DFT results

Calculations on CsF6ScTl2 in I4/m with LDA yield an electron band mass of 0.53 m_0. With PBEsol, we obtain for Al3GaO12Zn6 in Cm (+2% biaxial strain in the (001) plane, other dimensions held) an electron band mass of 0.23 m_0. With PBEsol, we obtain for BGa2InN4 in Cm (at 10 GPa) an electron band mass of 0.23 m_0. Calculations on Ge2SSe in Amm2 with revPBE yield an electron band mass of 0.23 m_0.